Calculated properties

LuAu2 [#139] was studied in TPSS, where its computed E_gap equals 0.0 eV.